1. Cd substituting for Al at the Σ9 (221)[1-10] symmetric tilt grain boundary in fcc Al, one Cd atom per 0.48 nm² of boundary, pulled along its normal at 0 K with the lateral lattice held, 80-site bicrystal 5.6 Å across at its narrowest with boundaries 14 Å apart: RPBE (remark: not checked against measurements; the boundary with Cd rearranged before its highest stress; the clean boundary rearranged before its highest stress) ideal tensile strength change Δσ_max/σ_max(clean GB) -20.8 %
2. Σ9 (221) symmetric tilt boundary about [1-10] in fcc Au, with Sn on an Au site, one Sn atom per 0.51 nm² of boundary, pulled along its normal at 0 K with the lateral lattice held, 76-site bicrystal 5.8 Å across at its narrowest with boundaries 13 Å apart: RPBE (remark: not checked against measurements; too small to tell from the scatter between runs) ideal tensile strength change Δσ_max/σ_max(clean GB) 0.8 %
3. Σ5 (210)[001] symmetric tilt boundary in fcc Cu containing interstitial C, one C atom per 0.14 nm² of boundary, pulled along its normal at 0 K with the lateral lattice held, 30-site bicrystal 3.6 Å across at its narrowest with boundaries 12 Å apart: r²SCAN (remark: not checked against measurements; too small to tell from the scatter between runs) ideal tensile strength change Δσ_max/σ_max(clean GB) 6.0 %